- CsCl-type CsBr: r2SCAN+rVV10 highest phonon frequency 116 cm-1, highest longitudinal phonon frequency at gamma 116 cm-1, mean phonon frequency 66 cm-1, Debye temperature of the mean phonon frequency 126 K, widest phonon gap 0 cm-1, zero point energy 12.3 meV/atom [observed: zone-centre LO phonon 113 cm⁻¹ (CsCl type), Debye temperature 148 K]
- AgAuGa2Te4 [I-4]: r2SCAN+rVV10 (remark: may be too low, without LO-TO splitting) highest phonon frequency 214 cm-1
- K2Zn3O4 [C2/c]: r2SCAN meta-GGA highest phonon frequency 641 cm-1, mean phonon frequency 263 cm-1, Debye temperature of the mean phonon frequency 504 K, widest phonon gap 0 cm-1, zero point energy 48.9 meV/atom, isochoric specific heat at 298 K 0.565 J/(g K)
- RbBi₂Br₇ [P1̄, no. 2]: r2SCAN+rVV10 highest phonon frequency 206 cm-1, highest longitudinal phonon frequency at gamma 206 cm-1, mean phonon frequency 84 cm-1, Debye temperature of the mean phonon frequency 161 K, widest phonon gap 8 cm-1, zero point energy 15.6 meV/atom
- Cs₆AlSb₃ [P2₁/m, no. 11]: r2SCAN+rVV10 highest phonon frequency 328 cm-1, highest longitudinal phonon frequency at gamma 328 cm-1, mean phonon frequency 80 cm-1, Debye temperature of the mean phonon frequency 154 K, widest phonon gap 108 cm-1, zero point energy 14.9 meV/atom
- Y₆NiSi₂S₁₄ [P3, no. 143]: r2SCAN meta-GGA highest phonon frequency 577 cm-1, highest longitudinal phonon frequency at gamma 575 cm-1, mean phonon frequency 228 cm-1, Debye temperature of the mean phonon frequency 438 K, widest phonon gap 96 cm-1, zero point energy 42.5 meV/atom
- ZnAl₄S₇ [Pmn2₁, no. 31]: r2SCAN+rVV10 highest phonon frequency 554 cm-1, highest longitudinal phonon frequency at gamma 554 cm-1, mean phonon frequency 273 cm-1, Debye temperature of the mean phonon frequency 523 K, widest phonon gap 17 cm-1, zero point energy 50.7 meV/atom
- CuZnF₄ [C2/c, no. 15]: r2SCAN meta-GGA highest phonon frequency 571 cm-1, highest longitudinal phonon frequency at gamma 568 cm-1, mean phonon frequency 266 cm-1, Debye temperature of the mean phonon frequency 511 K, widest phonon gap 0 cm-1, zero point energy 49.5 meV/atom
- RbCr₅S₈ [C2/m, no. 12]: r2SCAN meta-GGA highest phonon frequency 388 cm-1, highest longitudinal phonon frequency at gamma 383 cm-1, mean phonon frequency 239 cm-1, Debye temperature of the mean phonon frequency 458 K, widest phonon gap 0 cm-1, zero point energy 44.4 meV/atom
- IrSb2 [P21/c]: r2SCAN meta-GGA highest phonon frequency 234 cm-1, mean phonon frequency 151 cm-1, Debye temperature of the mean phonon frequency 290 K, widest phonon gap 0 cm-1, zero point energy 28.1 meV/atom, isochoric specific heat at 298 K 0.164 J/(g K)
- SrBiCuSe₃ [P2₁/m, no. 11]: r2SCAN+rVV10 highest phonon frequency 195 cm-1, highest longitudinal phonon frequency at gamma 195 cm-1, mean phonon frequency 110 cm-1, Debye temperature of the mean phonon frequency 211 K, widest phonon gap 0 cm-1, zero point energy 20.5 meV/atom
- FeCo₂B [Pnma, no. 62]: r2SCAN meta-GGA highest phonon frequency 633 cm-1, mean phonon frequency 293 cm-1, Debye temperature of the mean phonon frequency 561 K, widest phonon gap 124 cm-1, zero point energy 54.4 meV/atom, isochoric specific heat at 298 K 0.450 J/(g K)